{"formula": "Cl-modified Cu(110) (1.4 Cl nm⁻² added to the bare surface)", "case": "recoil ejection of CuCl from the surface, kick along the outward normal to the group CuCl as a whole with ligands that it shared with its neighbours, which has 7 Cu-Cu and 1 Cl-Cu bonds to the surface and whose Cu lies 1.83 Å below the highest atom, 0.72 nm² cell at 0 K, one trajectory after a recoil of 4.452 eV", "xc": "r2SCAN molecular dynamics", "Δz(CuCl, t = 20.61 fs) [angstrom]": 0.590, "Δz(CuCl, t = 37.28 fs) [angstrom]": 1.01, "Δz(CuCl, t = 63.94 fs) [angstrom]": 1.57, "Δz(CuCl, t = 90.71 fs) [angstrom]": 2.03, "Δz(CuCl, t = 130.9 fs) [angstrom]": 2.55, "Δz(CuCl, t = 184.48 fs) [angstrom]": 3.03}